α-Al2O3 (R-3c), N on O's site next to Zr on Al's site, charge -1, spin 1/2, about C1 symmetry, nucleus: Zr with 1 N at 2.06 Å and 5 O at 2.07 to 2.22 Å, part of the defect and with the most spin; r²SCAN on HSE06 geometries (remark: not checked against measurements; the sign means little, as η is near 1); C<sub>Q</sub>(⁹¹Zr): -21.9 MHz
monoclinic ZrO2 (P21/c), S on O's site, charge -1, spin 1/2, on the O site with 3 Zr at a mean 2.09 Å, about C1 symmetry, nucleus: Zr with 7 O at 2.03 to 2.32 Å, 4.0 Å from the atom with the most spin; DFT-HSE06 (remark: not checked against measurements; the sign means little, as η is near 1); C<sub>Q</sub>(⁹¹Zr): -27.6 MHz; asymmetry parameter of the electric-field-gradient (EFG) tensor: 0.91
hafnium zirconate (Pc), tantalum incorporated on the hafnium sublattice paired with aluminum incorporated on the zirconium sublattice, polar orthorhombic phase, Hf and Zr in alternate (001) planes, charge +1, spin 1/2, about C1 symmetry, nucleus: Zr with 7 O at 2.04 to 2.48 Å, 2.48 Å from the atom with the most spin; PBEsol on HSE06 geometries (remark: not checked against measurements; a lower, rearranged state exists); C<sub>Q</sub>(⁹¹Zr): -34.4 MHz
A-lanthanum sesquioxide, oxygen vacancy paired with zirconium incorporated on the lanthanum sublattice, charge -2, spin 3/2, on the O site with 4 La at a mean 2.39 Å, about C3v symmetry, nucleus: Zr with 3 O at 2.06 Å, part of the defect, 3.42 Å from the atom with the most spin; PBEsol on HSE06 geometries (remark: not checked against measurements); C<sub>Q</sub>(⁹¹Zr): -78.7 MHz
monoclinic HfO2 (P21/c), Zr on Hf's site next to interstitial H, charge 0, spin 1/2, about C1 symmetry, nucleus: Zr with 7 O at 2.14 to 2.25 Å and 1 H at 2.34 Å, part of the defect and with the most spin; DFT-HSE06 (remark: not checked against measurements; this charge is never the stable one); C<sub>Q</sub>(⁹¹Zr): 19.1 MHz; asymmetry parameter of the electric-field-gradient (EFG) tensor: 0.67
cubic Y2O3 (Ia-3), Ca on Y's site next to Zr on Y's site, charge +1, spin 1/2, on the Y site with 6 O at a mean 2.28 Å and the Y site with 6 O at a mean 2.28 Å, about C1 symmetry, nucleus: Zr with 6 O at 2.07 to 2.22 Å, part of the defect, 5.59 Å from the atom with the most spin; PBEsol on HSE06 geometries; C<sub>Q</sub>(⁹¹Zr): 25.5 MHz; Voronoi spin population of the atom: 0.000 electrons
wurtzite AlN (P63mc), Zr on Al's site next to a vacancy of Al, charge 0, spin 1, about Cs symmetry, nucleus: Zr with 5 N at 1.95 to 2.57 Å, part of the defect, 4.27 Å from the atom with the most spin; DFT-HSE06 (remark: the sign means little, as η is near 1); C<sub>Q</sub>(⁹¹Zr): -37.9 MHz; asymmetry parameter of the electric-field-gradient (EFG) tensor: 0.97